Simulation summary

orthorhombic indium monosulfide in Pnnm by GGA-PBEsol → ΔH_f -0.54 eV/atom; vs observed: formation enthalpy -138.1 kJ/mol (298.15 K)
Hg2Zn3S4Se in Imm2, (0 1 0) face, t_film = 4.0 Å by DFT-LDA → IP 5.31 eV
Ti4CN3 in Pm-3m, neutral vacant Ti site (Va_Ti) (next to 2 C and 4 N), 32-atom supercell, elemental reference states by MACE-MPA-0 (machine-learned potential) → formation energy 4.99 eV
InSn in P4/mmm by r²SCAN (remark: doubtful: the cell and its end members may not have kept one structure) → alloy formation energy referenced to the I4/mmm phases of indium and tin 3.593 meV/atom
AlB3N4 in P3m1, (11-20) face, t_film = 6.8 Å by LAK → calculated E_gap 2.63 eV
PtPdSi2 in Pmc2_1, (0 1 0) face, t_film = 12.0 Å by GGA-PBEsol → WF 4.82 eV
MnFe6 in C2/m, (0 0 1) face, t_film = 11.3 Å by r²SCAN (remark: doubtful: it includes the strain energy of another functional's geometry) → surface energy 2.16 J/m^2
Ta2Te3S in P3m1 by PBE+D3(BJ) → atomic volume 23.7 Å^3/atom